{"compound": "Li2GeS3", "space_group": "Cmc21", "method": "derived from AMSET without the carriers' screening of phonons (r2SCAN's bands fitted to HSE06's, with spin-orbit coupling), and from the phonons' Boltzmann equation (r2SCAN)", "peak figure of merit with electrons at 600 K for the lattice scaled from 300 K": 0.097}
{"compound": "InAsO3", "space_group": "Pnma", "method": "PBE0", "volume [Å³/atom]": 12.5}